Computed values

DFT-r2SCAN run on a Si dangling bond (backed by two Si and one O) near the interface of HfO2/SiO2 on Si(001), 0.5 Å into the Si from interface 4, the lower (001) face of Si against SiO2, total charge 0, reaction: Si-H + H2O → Si-OH + H2 (remark: one path at one site in one model; more than one step, with one saddle converged; not checked against measurements) finished: TS energy vs. isolated neutral passivated site + H₂O(g) = 1.05 eV
DFT-HSE06 run on unsaturated Ga bond with As_2O back-bonds near the interface of Al₂O₃ on cation-terminated In₀.₅Ga₀.₅As(001), 0.5 Å into the In0.5Ga0.5As from interface 2, the lower cation-terminated (001) face of In0.5Ga0.5As against Al2O3, total charge 0, reaction: Ga-H + H2O → Ga-OH + H2 (remark: one path at one site in one model; an end point may not be fully relaxed; more than one step, with one saddle converged; not checked against measurements) finished: TS energy vs. isolated neutral passivated site + H₂O(g) = 0.53 eV